First-principles data

DFT-PBE gives ScPb₂TaO₆ [Amm2] (+4.5% biaxial (100) strain at constant perpendicular cell length) a mean distance to the nearest neighbour of 2.054 Å, a shortest distance from Sc to its first shell of neighbours of 2.062 Å and a longest distance from Sc to its first shell of neighbours of 2.337 Å.
HSE06@PBE gives Ba₃PBi [P6̄m2] a calculated smallest direct gap of 0.985 eV.